DFT results

r²SCAN predicts that orthorhombic NaHF2 [No. 58] (remark: doubtful: two programs disagree under PBEsol) has a unit cell dimension c of 3.347 Å. r²SCAN predicts that a Se_O center (next to 3 Ga) in trigonal ZnGa2GeO6 [No. 164] (sublattice concentration 1/24) (remark: doubtful) has a unit cell dimension c of 15.65 Å. r²SCAN+D3(BJ) gives orthorhombic IOF3 [No. 19] a unit cell dimension c of 11.17 Å. r²SCAN predicts that Cd substituting for In (site 5 of 8) in In8PAs3Sb4 [Pmm2] (12.5% Cd) (remark: doubtful: the k-mesh, or the interpolation on it, may be too coarse) has a unit cell dimension c of 25.14 Å and a mean distance between the dopant and its 4 nearest neighbours of 2.661 Å. HSE06 gives C substituting for Se in chalcopyrite AgGaSe2 [I-42d] (1 in 16) a unit cell dimension c of 10.92 Å, a mean distance between the dopant and its 4 nearest neighbours of 2.074 Å and an atomic volume change ΔΩ/Ω0 of -4.127 %. HSE06 gives Na substituting for Sc in scheelite-type ScVO4 [I41/a] (1 in 4) a unit cell dimension c of 10.89 Å, a mean distance between the dopant and its 8 nearest neighbours of 2.431 Å and an atomic volume change ΔΩ/Ω0 of 4.276 %. PBEsol predicts that Sr2Au3Ga4Sb [C222] has a unit cell dimension c of 10.97 Å. rev-vdW-DF2 gives monoclinic CuNCO [No. 11] a unit cell dimension c of 5.439 Å, a ρ of 3.320 g cm⁻³, an avg. NN distance rNN of 1.389 Å and an average distance between Cu and its 2 nearest neighbours of 1.933 Å. HSE06 gives an Y_V center in tetragonal scheelite BiVO4 [No. 88] (with 12.5% yttrium) a unit cell dimension c of 11.84 Å, a mean distance between the dopant and its 4 nearest neighbours of 2.195 Å and an atomic volume change ΔΩ/Ω0 of 4.338 %. r²SCAN gives a Ta_Te center in paratellurite (TeO2) (sublattice concentration 1/8) a unit cell dimension c of 7.123 Å and a mean distance between the dopant and its 4 nearest neighbours of 1.985 Å. HSE06 predicts that Ir substituting for Si in Bi2Si3O9 [P63/m] (1 in 6) has a unit cell dimension c of 9.798 Å and an atomic volume change ΔΩ/Ω0 of -0.453 %. rev-vdW-DF2 predicts that a Si_Ge center in rhombohedral GeSb2Te4 [No. 160] (sublattice concentration 1/4) (remark: doubtful) has a unit cell dimension c of 42.47 Å. PBEsol predicts that Zn substituting for Cu (7-fold site) in YCu3P2 [P-3m1] (16.7% Zn) (remark: doubtful) has a unit cell dimension c of 6.575 Å. r²SCAN predicts that Se substituting for Cl in CsYSnCl6 [P312] (16.7% Se) has a unit cell dimension c of 7.771 Å, a mean distance between the dopant and its 2 nearest neighbours of 2.685 Å and an atomic volume change ΔΩ/Ω0 of -3.025 %. rVV10 gives Mn substituting for Se in trigonal Se [P3121] (3.7% Mn) a unit cell dimension c of 5.105 Å, a mean distance between the dopant and its 2 nearest neighbours of 2.484 Å and an atomic volume change ΔΩ/Ω0 of -3.258 %. PBEsol predicts that an Au_Bi center (5-fold site) in orthorhombic BaAg2Bi2 [No. 67] (sublattice concentration 1/12) has a unit cell dimension c of 11.76 Å, a mean distance between the dopant and its 5 nearest neighbours of 2.745 Å and an atomic volume change ΔΩ/Ω0 of -1.162 %.